We ran PBEsol on ScMnFeCoC in No. 47 and found that its mixing enthalpy with respect to P4/mmm ScMnCo₂C and P4/mmm ScMnFe₂C is -3.468 meV per atom.